{"compound": "interstitial Rh in amorphous Sc2O3", "system": "total charge +3, E_F halfway between the band edges, sample mean over cells with the metal at each cell's lowest-energy site", "method": "DD-PBE0 on r²SCAN geometries", "remark": "not checked against measurements; a learned potential made the glass", "solution energy relative to an isolated Rh atom [eV]": -2.08}
{"compound": "amorphous Ga-Zn oxide (Ga:Zn = 1:5)", "system": "O atom (bonded to 3 Zn; 2.82 Å from the defect) at an O vacancy holding one H (charge +1; as H on metal; the missing O was bonded to 1 Ga and 3 Zn; nearest metals Ga at 1.8 Å, Zn at 2.0 Å, Zn at 2.5 Å, Zn at 2.7 Å and Ga at 3.2 Å)", "method": "LAK on r²SCAN geometries", "remark": "such values missed their lab check; a learned potential made the glass", "electric quadrupole coupling constant C_Q of the O-17 nucleus [MHz]": 3.41}
{"compound": "beta-Ga2O3", "space_group": "C2/m", "system": "Fe on Ga's site next to Zn on Ga's site, charge -1, spin 5/2, on the Ga site with 4 O at a mean 1.84 Å and the Ga site with 6 O at a mean 2.00 Å, about C1 symmetry, nucleus: Ga with 6 O at 1.89 to 2.09 Å, 3.02 Å from the atom with the most spin", "method": "r²SCAN on HSE06 geometries", "remark": "the isotropic part lacks core polarization; in a test radical the isotropic part was over 25% off the all-electron value", "A_iso(⁶⁹Ga) [MHz]": 9.83, "anisotropic part (A∥ − a_iso)/2 of the ⁶⁹Ga hyperfine interaction [MHz]": 0.89}
{"compound": "amorphous-phase Si2N2O", "system": "reaction Si-N + CH3OH → Si-OCH3 + H-N of one molecule with one Si-N bond, for one 1.74 Å Si–N linkage singled out for a low-lying reaction product, its attacked Si joined to 1 O and 3 N and its outgoing N bridging 3 Si at 115° and 121° to the linkage", "method": "PBE0-D3(BJ) on r²SCAN+rVV10 geometries", "remark": "not checked against measurements; a learned potential made the glass; other bonds change too", "ΔE(free molecule + empty glass → pre-reaction complex) [eV]": -0.17}
{"compound": "a 4-atom Mg cluster on Ru(0001)", "system": "unreacted with the surface", "method": "PBEsol", "remark": "the same calculation in r2SCAN+rVV10 missed its lab check", "heaped or upright minus flat-lying energy difference [eV]": 1.59}
{"compound": "α-cristobalite SiO2(101) with 4.9 single silanols per nm²", "system": "reaction O-H* + SnCl4 → O-SnCl3* + HCl (first ligand exchange), 1.63 nm² cell", "method": "transition-state theory on r²SCAN+rVV10", "remark": "this method missed its lab check on barriers; the products lie above the transition state", "log10 of the rate constant (s⁻¹) for reaction from the adsorbed state at 300 °C": 5.0, "log10 of the rate constant (s⁻¹) for reaction from the adsorbed state at 400 °C": 6.0}
{"compound": "normal spinel Al2MgO4", "system": "zinc on the aluminum site, optimal growth conditions for doping, Zn at -2.35 eV and Al at -6.77 eV on a chemical-potential scale where the pure elements are 0", "method": "r²SCAN with HSE06 band edges", "remark": "not checked against measurements", "formation energy E_f of the defect with charge -1 for a Fermi level at the top of the valence band [eV]": 3.92, "defect formation energy with E_F halfway between the VBM and CBM [eV]": 0.33}
{"compound": "interstitial H near the interface of HfO2 on GaAs(110)", "system": "0.0 Å into the GaAs from interface 2, the lower (110) face of GaAs against HfO2, bonded to 1 H at charge +1, bonded to 1 Hf at charge -1", "method": "HSE06", "remark": "one site in one model; the defect moves or rebonds away from this site; this method missed its lab check; includes rebonding", "offset ΔQ of the potential energy minima in the configuration coordinate diagram, +1/-1 [amu^½ Å]": 13.2}
{"compound": "amorphous oxide of In and Ga in the atomic ratio 1:5", "system": "12 In atoms, quenched structure 5, no defects", "method": "r²SCAN", "remark": "such values missed their lab check, which had only other elements; a learned potential made the glass", "mean absolute ¹¹⁵In quadrupolar coupling constant C_Q over all sites [MHz]": 244, "mean absolute ¹¹⁵In C_Q of the 5 InO5 sites [MHz]": 223, "mean absolute ¹¹⁵In C_Q of the 7 InO6 sites [MHz]": 258}
{"compound": "first intermediate in the aqueous cleavage of the Hf-O bond of Hf(OH)3-OY(OH)2(H2O) (a cluster model of doped or mixed HfO2) by H3PO4", "system": "3 further explicit waters, etchant at 1 mol/L, a path on which the metal first binds the new group; at this point: with the bond whole and a new group other than water on the metal", "method": "ωB97M-V/SMD//B3LYP-D4", "Wiberg index of the scissile Hf–O bond to the leaving group": 0.48, "intrinsic atomic orbital (IAO) charge on the Hf center [e]": 1.72, "IAO charge q(O) of the leaving atom [e]": -0.81}
{"compound": "one-third dissociated H2S monolayer on zinc-blende ZnS(110) (one molecule per surface Zn, fragments SH and H)", "system": "band of the S-H stretch of weakly hydrogen-bonded SH bonded to three Zn (one mode per cell) at the reacting site before the step S-H* + HfCl4 → S-HfCl3* + HCl, in-plane cell area of 1.2 nm²", "method": "r²SCAN+rVV10", "harmonic vibrational wavenumber ν̃ [cm⁻¹]": 2551, "ω_harm (D in place of H) [cm⁻¹]": 1832}
{"compound": "wurtzite AlN", "space_group": "P63mc", "system": "magnesium on the aluminum site next to magnesium on the aluminum site, charge -1, spin 1/2, about Cs symmetry, nucleus: Mg with 4 N at 2.00 to 2.07 Å, part of the defect, 2.07 Å from the atom with the most spin", "method": "HSE06", "remark": "the isotropic part lacks core polarization", "²⁵Mg isotropic hyperfine coupling constant [MHz]": 4.60, "axial component b of the ²⁵Mg hyperfine tensor (A_∥ = A_iso + 2b) [MHz]": -1.21}
{"compound": "formation of [RuI2(H2O)4]⁺ from [RuI(H2O)5]²⁺ and I⁻ in water with loss of H2O", "method": "ωB97M-V/SMD//B3LYP-D4 with 12 explicit outer waters", "remark": "this method missed its lab check; the method's mean absolute error on like measurements is 2.5 log units", "log stability constant (log₁₀ K) at 25 °C": 1.1, "standard Gibbs free energy of reaction at 25 °C [kJ/mol]": -6.5}
{"compound": "Zn-site-doped InGaZnO4 (R3m, La/(La + Zn) = 6.25 at.%, N_La = 7.7×10²⁰ cm⁻³)", "system": "layered Ga/Zn ordering, periodically repeated neutral impurities, r2SCAN lattice of the pure host crystal, spin-orbit coupling not included", "method": "TASK on r²SCAN geometries", "remark": "the same calculation in HSE06 missed its lab check", "theoretical host band gap change from the same number of free electrons alone (jellium countercharge, no dopant atoms) [eV]": -0.023, "blue shift of the absorption edge of the undoped host at the same electron concentration in jellium [eV]": 0.906, "optical mass m_opt with the donors replaced by host atoms and jellium at the same free-electron count [m0]": 0.399, "Drude plasma frequency of the pristine host with the same electron concentration and a uniform compensating background [eV]": 1.63}
{"compound": "amorphous oxide of In and Zn in the atomic ratio 5:1", "system": "O atom (bonded to 2 In and 1 Zn; 2.63 Å from the defect) at an O vacancy holding one H (charge +1; as H on metal; the missing O was bonded to 3 In; nearest metals In at 2.0 Å, In at 2.0 Å, In at 2.2 Å, Zn at 3.3 Å and In at 3.6 Å)", "method": "r²SCAN", "remark": "such values missed their lab check; a learned potential made the glass", "electric quadrupole coupling constant C_Q of the O-17 nucleus [MHz]": 4.50, "asymmetry parameter η of the electric field gradient tensor": 0.42}
{"compound": "freestanding HfO2 membrane with (111) faces and 6 cation layers, derived from the monoclinic P21/c polymorph", "system": "unpassivated, 1 Si on Hf sites per 49 Å² surface cell, dopants in the top cation layer", "method": "LDA on r²SCAN+rVV10 geometries", "remark": "not checked against measurements", "reaction energy for Si doping from alpha-cristobalite, expelling monoclinic-phase HfO2 [eV per Si]": 0.219, "vacuum-level step change ΔΔE_vac (doped minus undoped, dopant side minus opposite side) [eV]": 0.31}
{"compound": "SiO2/4H-SiC structure with polar interfaces", "system": "O vacancy (charge 0; 2.7 Å into the amorphous SiO2 from the interface at the Si face (0001) of 4H-SiC; nearest its centre are Si at 1.3 Å, Si at 1.4 Å and O at 2.3 Å) in a stack", "method": "PBEsol on HSE06 geometries", "remark": "atoms' shifts narrowly missed their lab check; one small model of the interface", "initial-state contribution to the defect-induced Si 2p binding-energy shift ΔE_B of an individual atom 3.8 Å from the defect center (algebraically higher of 2 distinct shifts at that distance) [eV]": 0.09}
{"compound": "amorphous In-Ga oxide (In:Ga = 3:1)", "system": "O atom (bonded to 4 In; 3.53 Å from the defect) at an O vacancy holding two H (charge +2; as one H on metal and a hydroxyl; the missing O was bonded to 3 In and 1 Ga; nearest metals Ga at 2.0 Å, In at 2.1 Å, In at 2.2 Å, In at 2.4 Å and In at 3.6 Å)", "method": "HSE06 on r²SCAN geometries", "remark": "such values missed their lab check; a learned potential made the glass", "electric quadrupole coupling constant C_Q of the O-17 nucleus [MHz]": -1.76}
{"compound": "amorphous In-Ga oxide (In:Ga = 1:1)", "system": "O atom (bonded to 2 In and 2 Ga at 2.00 to 2.36 Å), defect-free, quenched sample 6", "method": "HSE06 on r²SCAN geometries", "remark": "such values missed their lab check; a learned potential made the glass", "electric quadrupole coupling constant C_Q of the O-17 nucleus [MHz]": -3.57}
{"compound": "an N vacancy near the interface of Si3N4 on GaN(1-100)", "system": "1.6 Å into the GaN from interface 2, at a site bonded to 4 Ga", "method": "HSE06", "remark": "one site in one model", "net spin magnetic moment in charge state 0 [Bohr magnetons]": 1, "closest Ga–Ga distance across the vacancy at charge 0 [Å]": 2.82, "maximum on-site spin moment from Hirshfeld partitioning, on Ga, charge state 0 [Bohr magnetons]": 0.16}
{"compound": "splitting of H2* into 2 H* on IrAl(110) terminated by both Al and Ir, with H precoverage of 11.7 per nm²", "system": "in-plane cell area 1.02 nm²", "method": "rev-vdW-DF2", "remark": "this method missed its lab check on clean surfaces' barriers; the clean surface's value is doubtful; it binds differently on the clean surface", "transition-state destabilisation relative to the clean surface, both energies referenced to the gas (positive = less stable) [eV]": 0.88}
{"compound": "amorphous oxide of Ga and Zn in the atomic ratio 1:2", "system": "Ga atom (with a share of the trapped electrons; neighbours O at 1.90, 1.93 and 1.98 Å; nearest metal Zn at 2.46 Å; 1.5 Å from the defect) at an O vacancy (charge 0; the missing O was bonded to 1 Ga and 2 Zn; nearest metals Ga at 1.5 Å, Zn at 1.5 Å, Zn at 1.9 Å, Ga at 3.0 Å and Zn at 3.3 Å)", "method": "r²SCAN ΔSCF", "remark": "not checked against measurements; a learned potential made the glass", "Ga 2p BE shift vs. mean Ga BE of the defect-free film [eV]": -0.47}
{"compound": "gas-phase ligand-exchange reaction WBr5 + SiH2Cl2 → WHBr4 + SiHBrCl2", "method": "transition-state theory with Eckart tunneling on PBE0-D3(BJ)//ωB97X-D3(BJ)", "remark": "not checked against measurements; strong spin-orbit coupling is left out", "log₁₀ of the second-order rate constant (cm³ molecule⁻¹ s⁻¹) in the infinite-pressure limit at 100 °C": -21.9, "log₁₀ of the second-order rate constant (cm³ molecule⁻¹ s⁻¹) in the infinite-pressure limit at 200 °C": -20.6, "log₁₀ of the second-order rate constant (cm³ molecule⁻¹ s⁻¹) in the infinite-pressure limit at 300 °C": -19.8, "log₁₀ of the second-order rate constant (cm³ molecule⁻¹ s⁻¹) in the infinite-pressure limit at 400 °C": -19.2}
{"compound": "Si2Cl6 adsorbate on bixbyite In2O3(111) bearing 3.4 bridging F per nm² from fluorination", "system": "adsorbed without dissociation, 0.56/nm²", "method": "HSE06-D3//r²SCAN+rVV10", "remark": "not checked against measurements; at best metastable, as a reacted form is lower in r2SCAN+rVV10; a bond of the surface opens", "adsorption energy (negative if bound) [eV]": -1.61}
{"compound": "a-Al2O3/a-InGa3Zn2O8 stack", "system": "added W atom (bonded to 5 O at 1.75 to 1.96 Å; 2.2 Å into the amorphous InGa3Zn2O8 from the interface) at W on Ga's site with added H (charge +4; 2.5 Å into the amorphous InGa3Zn2O8 from the interface) in a stack", "method": "HSE06 ΔSCF", "remark": "atoms' shifts narrowly missed their lab check; one small model of the interface; includes a wider rearrangement of the stack; an unsure alignment; a lower structure may be missing", "W 4f7/2 BE vs. amorphous InGa3Zn2O8 VBM (calibrated to one measured line) [eV]": 33.94}
{"compound": "CCCH2CHC(O)O* dissociation to CCCH2CC(O)O* + H* at the (100) surface of iridium", "method": "rev-vdW-DF2", "remark": "this method missed its lab check", "activation energy (E_a) relative to the adsorbed reactant state [eV]": 0.52}
{"compound": "amorphous In-Ga-Zn-O (In:Ga:Zn = 1:4:1)", "system": "O atom (neighbours Ga at 1.86 Å (which has 5 O), Ga at 1.86 Å (3 O); 3.15 Å from the defect) at an O vacancy (charge 0; the missing O was bonded to 3 Ga; nearest metals Ga at 1.5 Å, Ga at 1.7 Å, Ga at 2.5 Å, Ga at 3.3 Å and Ga at 3.5 Å), broadening of 1 eV, energy axis shifted so the ZnO peak matches experiment", "method": "r²SCAN with half a core hole", "remark": "such values missed their lab check; a learned potential made the glass", "rising-edge energy at 0.25 Mb in the O K-edge absorption spectrum [eV]": 531.69, "center of mass of the O K-edge XAS spectrum between 528 and 548 eV [eV]": 538.68, "E_peak (O K-edge XAS, peak 1 of 4) [eV]": 534.6, "O K-edge XAS peak position (peak 2 of 4) [eV]": 536.7, "energy of the 3rd of 4 peaks in the O K-edge XAS spectrum [eV]": 542.3, "position of the 4th of 4 absorption peaks at the O K edge [eV]": 544.5}
{"compound": "aqueous-phase reaction between SiF3(SiH2CH3) and H2O forming SiH3(CH3) and SiF3(OH)", "system": "1 M in pure H2O, no dissociation, no explicit solvent waters", "method": "r²SCAN-D4/SMD//B3LYP-D4", "remark": "checked against only a few measurements", "Gibbs free energy change for the reaction at 25 °C [kJ/mol]": -117.2}
{"compound": "hydroxylated monoclinic ZrO2(-111), with 4.5 bridging OH per nm²", "system": "F atom (bonded to C; accepting an H bond from O; one of 3 alike) of intact adsorbed hexafluorobutadiene, coverage 0.75 per nm²", "method": "r²SCAN ΔSCF on r²SCAN+rVV10 geometries", "remark": "not checked against measurements; less sure, as electrons probably drifted into a level that the hole pulls down", "F 1s core-electron binding-energy shift relative to molecular C4F6 in the gas phase, F bound to C, mean over 3 atoms [eV]": -2.60, "final-state (screening) contribution to the F 1s binding-energy shift relative to F bonded to C in gaseous C4F6, averaged over 3 such atoms [eV]": -1.64}
{"compound": "alpha-Al2O3", "system": "copper interstitial defect, q = +2, spin 1/2, defects at 1×10²⁶ m⁻³, phonon-electron scattering omitted, mean over crystal directions", "method": "r²SCAN + T-matrix and Boltzmann transport", "remark": "this method missed its lab check on dopants that give free carriers; the defect's scattering is probably a little low; leaves out scattering by the defect's spin or reorientation", "reduction in lattice thermal conductivity at room temperature [%]": 40, "increase in inverse thermal conductivity at room temperature [m K/kW]": 17}
{"compound": "Mg substituting for Ti at the (131) twin boundary in C54 TiSi2", "system": "one solute atom per 0.73 nm², with a the shortest axis and c the longest", "method": "PBEsol", "remark": "not checked against measurements", "lowest segregation energy, referenced to a substitutional site in bulk TiSi2 (negative values favour segregation) [eV]": -0.49}
{"compound": "InGaZnO4 (amorphous, surface OH: 6.9 nm⁻²)", "system": "band of the bend of OH bonded to Ga (the higher in wavenumber of 2 such; one mode per cell) at the reacting site before the step O-H* + MoO2Cl2 → O-MoO2Cl* + HCl, in-plane cell area of 1.2 nm²", "method": "PBEsol", "remark": "not checked against measurements; one small patch, and a learned potential made the glass", "IR intensity per cell with the field normal to the surface [km/mol]": 20}